First-principles data

The (210) face of ordered Mg₀.₂₅Cd₀.₇₅Te [P-43m] (terminated by Cd (out of MgCd), with half a plane of Te, half a plane of Cd and 2 Te beneath, from the bulk band edges) was studied in hybrid DFT (HSE06), where its electron affinity equals 3.7 eV.
Within hybrid DFT (HSE06), the (010) face of Gd₂B₄O₉ [P-1] (O-terminated, with Gd beneath, from the bulk band edges) is found to have an electron affinity of -0.2 eV.
Within DFT (r2SCAN), the (001) face of BeCdGe₂As₄ [I-4] (terminated by half a plane of CdGe, with 2 As beneath, from the bulk band edges) is found to have an electron affinity of 3.7 eV.
Within hybrid DFT (HSE06), the (101) surface of CH3NH3AsO2·H2O [P21] (ending in 2 H over O, from the bulk band edges) is found to have an electron affinity of 0.2 eV.
Within hybrid DFT (HSE06), the (110) face of cupric tungstate (CuWO₄) [P-1] (O-terminated, with WO beneath, from the bulk band edges) is found to have an electron affinity of 5.0 eV.
Within hybrid DFT (HSE06), the (010) face of InV₂O₆ [P-1] (O-terminated, with V beneath, from the bulk band edges) is found to have an electron affinity of 4.3 eV.
Within DFT (r2SCAN), the (0001) face of NaNdS₂ [R-3m] (terminated by half a plane of Na, with S beneath, from the bulk band edges) (remark: 4f levels left out) is found to have an electron affinity of 1.3 eV.
Within hybrid DFT (HSE06), the (001) surface of Zn2TeSe [P-4m2] (ending in half a plane of Zn over Se, from the bulk band edges) is found to have an electron affinity of 3.7 eV.
The (10-1) face of Ba₂SrSnSe₄ [P2/m] (Se-terminated, with BaSr beneath, from the bulk band edges) was studied in r2SCAN+rVV10, where its electron affinity equals 1.9 eV.
Within hybrid DFT (HSE06), the (100) surface of Sr3AlHO4 [I4/mcm] (ending in Sr over 2 O, from the bulk band edges) (remark: The ionisation energy lies outside the usual range, so it may be wrong; The electron affinity lies outside the usual range, so it may be wrong) is found to have an electron affinity of -4.0 eV.
Within DFT (r2SCAN), the (21-34) surface of La3YO6 [R-3] (ending in LaO over LaO and La2Y2O8, from the bulk band edges) is found to have an electron affinity of 0.4 eV.
Within hybrid DFT (HSE06), the (001) surface of RbSc3F10 [Pmma] (ending in half a plane of Sc over Rb, from the bulk band edges) is found to have an electron affinity of 1.8 eV.
Within r2SCAN+rVV10, the (110) surface of Cu2MgGeTe4 [I-42m] (ending in MgGeTe2 over Te, from the bulk band edges) is found to have an electron affinity of 4.8 eV.
The (101) face of Ba₈Al₁₀O₅(BO₃)₁₂ [P-1] (terminated by 2 Al (out of Al₂O₃B₃), with 2 O (out of O₃B), 2 O, OB (out of O₃B), O₃B₃ (out of Al₂O₃B₃) and O beneath, from the bulk band edges) was studied in DFT (r2SCAN), where its electron affinity equals 2.0 eV.
The (001) face of K₃NdV₂O₈ [P2₁/m] (terminated by O (out of KVO₂), with KVO (out of KVO₂) and 2 O beneath, from the bulk band edges) was studied in hybrid DFT (HSE06) (remark: 4f levels left out), where its electron affinity equals 2.8 eV.
The (210) face of lithium dihydrogen phosphite (LiH₂PO₃) [Pna2₁] (LiH₃O₂-terminated, with O beneath, from the bulk band edges) was studied in DFT (r2SCAN), where its electron affinity equals 0.0 eV.